Ba2ZrO2Se2 (I4/mmm) by SevenNet-0 (machine-learned potential) => elastic stiffness coefficient c44 5.29 GPa, ν (Hill average) 0.335, longitudinal sound speed in the polycrystalline material 3.887 km s⁻¹, isotropic aggregate VS 1.934 km s⁻¹, Debye temperature derived from elastic moduli 226.5 K
Ti4InN2S (P-6m2) by PET-OMat-S (machine-learned potential) => elastic stiffness coefficient c44 103.8 GPa, ν (Hill average) 0.235, longitudinal sound speed in the polycrystalline material 6.885 km s⁻¹, isotropic aggregate VS 4.051 km s⁻¹, Debye temperature derived from elastic moduli 562.3 K